First-principles data

According to r2SCAN+D3(BJ), YPSe4 (space group P-1) (at 1 GPa) has a lowest zone-center optical phonon frequency (negative if imaginary) of 57.22 cm-1.

At the hybrid DFT (HSE06) level, Al$_{2}$Si$_{2}$O$_{7}$ (space group C2/m) (keeping the Sc$_{2}$Si$_{2}$O$_{7}$ lattice) shows a calculated energy band gap of 5.4 eV.

At the DFT-PBEsol level, HgZn4Te5 (space group R3m) (+1.5% uniaxial strain along [1-100]) shows a strain energy E$_{s}$ of 1.168 meV per atom and a uniaxial tensile stress (negative in compression) of 0.860 GPa.

According to DFT (LDA), LiBeSb (space group P4/nmm) has a mean density of states in a window of roughly ±0.2 eV centred on E$_{F}$ of 0.269 states/eV per atom.

According to hybrid DFT (HSE06), NaRbBi$_{2}$S$_{4}$ (space group C2) has a calculated E$_{g}$^dir of 2.392 eV.

At the BLYP level, Ti$_{3}$Ag$_{2}$NiGaAl$_{2}$ (space group Amm2) shows a mean density of states in a window of roughly ±0.2 eV centred on E$_{F}$ of 0.763 states/eV per atom.

At the DFT (r2SCAN) level, CaPd$_{2}$Sn (space group R-3m) (uniaxial [1-100] strain of +4.5%) shows a cell length a of 4.730 angstrom, a c of 13.79 angstrom, a crystal density of 7.172 g/cm^3, an average distance from each atom to its closest neighbor of 2.745 angstrom, a shortest Sn–neighbor distance in the first coordination shell of 2.705 angstrom and a first-shell Sn bond distance (max.) of 2.823 angstrom.

According to hybrid DFT (HSE06), HfTaInAl (space group P4mm) (remark: doubtful) has an average band velocity magnitude at E$_{F}$ of 5.128 10⁵ m/s.

According to DFT-PBEsol, Ba$_{2}$CuAgC (space group P4/mmm) has an atomic volume of 25 Å^3/atom.

According to SevenNet-0 (machine-learned potential), CaPtGe (space group Imm2) has a Hill shear modulus of 23.74 GPa, an isotropic Young's modulus in the Voigt–Reuss–Hill (VRH) scheme of 64.48 GPa, a Hill-averaged Poisson ratio of 0.358, a longitudinal wave velocity of the polycrystalline aggregate of 3.591 km s⁻¹, a polycrystalline shear wave velocity of 1.688 km s⁻¹ and a Debye temperature Θ$_{D}$ from the average sound velocity of 206.8 K.

According to rigid-ion Morse (force field), alpha-lithium oxide ((110)-plane biaxial strain: +2.4%) has a strain energy E$_{s}$ of 6.282 meV per atom and a mean biaxial stress (tension positive) of 4.946 GPa.

At the hybrid DFT (HSE06) level, Ru3Zn (space group I4/mmm) shows a formation energy per atom of 0.2 eV per atom.